Computed values

At the r2SCAN level, cubic intermetallic YPt$_{4}$In in F$\bar{4}$3m shows a formation enthalpy of -0.87 eV atom⁻¹.

According to r2SCAN+rVV10, FeScGeSe5 in Cm has a formation enthalpy of -0.79 eV atom⁻¹.

At the r2SCAN+rVV10 level, orthorhombic PtI$_{2}$Br$_{2}$ in Cmmm shows a formation enthalpy of -0.26 eV atom⁻¹.

At the r2SCAN+rVV10 level, LaTiSbS6 in P6322 shows a formation enthalpy of -1.12 eV atom⁻¹.

At the r2SCAN level, orthorhombic intermetallic MgRh$_{3}$ in Imm2 shows a formation enthalpy of -0.27 eV atom⁻¹.

At the r2SCAN+rVV10 level, triclinic La$_{2}$SbO$_{5}$ in P$\bar{1}$ shows a formation enthalpy of -2.98 eV atom⁻¹.

According to r2SCAN+rVV10, triclinic yttrium chromium niobium oxide YCrNbO$_{7}$ in P$\bar{1}$ (spin-unpolarized) has a formation enthalpy of -2.77 eV atom⁻¹.

According to r2SCAN, monoclinic barium nickel selenide BaNi$_{3}$Se$_{4}$ in C2/m has a formation enthalpy of -0.76 eV atom⁻¹.